Au2Ag (I4/mmm) / r²SCAN (remark: doubtful) / DOS within ~0.4 eV of EF 0.272 states/eV per atom
Sc2ZrAl5 (I4/mmm), neutral Zr vacancy, 32-atom cell / r2SCAN+SOC / DOS within ~0.4 eV of EF 0.490 states/eV per atom
Cd2Si (Fm-3m) / HSE / DOS within ~0.4 eV of EF 0.166 states/eV per atom
Sr2IrCoSi2 (P-4m2), platinum-for-iridium substitution, 1-in-4 replacement / AM05 / DOS within ~0.4 eV of EF 0.550 states/eV per atom
Ca2Zn2In (P4/mbm), neutral oxygen interstitial defect, 30-site supercell / r²SCAN / DOS within ~0.4 eV of EF 0.496 states/eV per atom
NbV2 (Fd-3m), molybdenum-for-niobium substitution, 1-in-8 replacement / HSE / DOS within ~0.4 eV of EF 0.976 states/eV per atom
Y5ScSb6 (C2/m), Sn substituting for Sb (site 2 of 2), 1 in 18 / GGA-PBEsol / DOS within ~0.4 eV of EF 0.223 states/eV per atom
D019 Mn3Ga / DFT-LDA (remark: not the ground state) / DOS within ~0.4 eV of EF 1.259 states/eV per atom / spin polarization near the Fermi level -4.43 % / maximum atom-resolved spin moment 2.956 μ_B [experiment: ordered moment 2.4 μB (D0_19, for Mn)]
MgGa (P-6m2), silicon-for-gallium substitution, 1-in-18 replacement / r2SCAN+rVV10 (remark: doubtful) / DOS within ~0.4 eV of EF 0.318 states/eV per atom
CaNi4Ga8 (C2/m), Cd substituting for Ga (site 3 of 4), 1 in 16 / HISS / DOS within ~0.4 eV of EF 0.257 states/eV per atom
MgSc2Au (P4/mmm), silver-for-magnesium substitution, 1-in-8 replacement / r2SCAN+rVV10 / DOS within ~0.4 eV of EF 0.597 states/eV per atom
La8Ir5Ni (I-4), neutral iridium-site vacancy (site 1 of 2), 28-site supercell / BEEF-vdW / DOS within ~0.4 eV of EF 0.669 states/eV per atom
Ru3Ir2Cu2Al3 (P-1), neutral Al vacancy (8-fold site), 30-atom cell / r2SCAN+D3(BJ) / DOS within ~0.4 eV of EF 0.945 states/eV per atom
BaSrFeO4 (Cmcm), neutral hydrogen interstitial defect, 28-site supercell / HSE (remark: doubtful: the cells may differ in a second way, such as a distortion that only some of them made, so their differences needn't come from the stated change) / DOS within ~0.4 eV of EF 0.003 states/eV per atom
TiTaNb2N4 (P4mm), neutral nitrogen-site vacancy (next to 1 Nb, 1 Ta and 4 Ti), 32-site supercell / r2SCAN+SOC / DOS within ~0.4 eV of EF 0.445 states/eV per atom
Zr2N (I41/amd), O substituting for N, 1 in 10 / r2SCAN+D3(BJ)-ATM / DOS within ~0.4 eV of EF 0.425 states/eV per atom
iridium (I4/mmm) / r2SCAN+D3(BJ)-ATM+SOC / DOS within ~0.4 eV of EF 0.908 states/eV per atom
MoRhPt (I4mm) / OFR2 / DOS within ~0.4 eV of EF 0.776 states/eV per atom
CuSbSnS4 (Imma), neutral copper interstitial, 28-site supercell / r²SCAN / DOS within ~0.4 eV of EF 0.185 states/eV per atom
TiAu4 (C2/m) / vdW-DF3-opt1 / DOS within ~0.4 eV of EF 0.740 states/eV per atom
Ti3SnC (Cmcm) / r²SCAN / DOS within ~0.4 eV of EF 0.638 states/eV per atom
Pt2Co5Al7 (P2/m) / BEEF-vdW / DOS within ~0.4 eV of EF 0.418 states/eV per atom / spin polarization near the Fermi level 28.66 % / maximum atom-resolved spin moment 0.700 μ_B
RuCo2Ni (P3m1), neutral ruthenium on the cobalt site (next to 9 Co and 3 Ru), 36-site supercell / GGA-PBEsol / DOS within ~0.4 eV of EF 1.221 states/eV per atom / spin polarization near the Fermi level -18.90 % / total spin moment per cell 26.66 μ_B / maximum atom-resolved spin moment 1.705 μ_B
Sr2Zr2Sb2OF2 (I4/mmm) / optB88-vdW / DOS within ~0.4 eV of EF 0.289 states/eV per atom
Cu4MnTe4 (I-42m) / GGA-PBEsol / DOS within ~0.4 eV of EF 0.428 states/eV per atom / spin polarization near the Fermi level 36.32 % / maximum atom-resolved spin moment 3.447 μ_B
MoCrC2 (P-3m1) / GGA-PBEsol / DOS within ~0.4 eV of EF 0.476 states/eV per atom
PtZn3 (Pm-3m), neutral H interstitial, 32-atom cell / MGGAC / DOS within ~0.4 eV of EF 0.244 states/eV per atom
YPd5Al2 (Fmmm), Ni substituting for Al, 1 in 8 / r²SCAN / DOS within ~0.4 eV of EF 0.388 states/eV per atom
Ag9Cu (Pmmm) / r²SCAN / DOS within ~0.4 eV of EF 0.251 states/eV per atom
WAlO4 (Cmmm), rhenium-for-tungsten substitution, 1-in-4 replacement / r²SCAN (remark: doubtful: the cells may differ in a second way, such as a distortion that only some of them made, so their differences needn't come from the stated change) / DOS within ~0.4 eV of EF 0.039 states/eV per atom / spin polarization near the Fermi level 38.14 % / maximum atom-resolved spin moment 0.474 μ_B
Nb2V2C3 (C2/m) / GGA-PBEsol / DOS within ~0.4 eV of EF 0.494 states/eV per atom
NbWCo4 (P-3m1), iron-for-cobalt substitution (site 1 of 3), 1-in-24 replacement / HSE / DOS within ~0.4 eV of EF 0.401 states/eV per atom / spin polarization near the Fermi level 13.48 % / total spin moment per cell 54.13 μ_B / maximum atom-resolved spin moment 3.336 μ_B